Simulation summary

| Crystal | Space group | Method | Remark | Formation energy referenced to the F-43m phases of ZrMnZn4 and ZrMnCu4 [meV per atom] |
|---|---|---|---|---|
| Cu2Zn2MnZr | Imm2, no. 44 | DFT-HSE06 | doubtful: it includes the strain energy of another functional's geometry | -62.20 |
| Cu3ZnMnZr | R3m, no. 160 | PET-OMat-S (machine-learned potential) | - | -23.64 |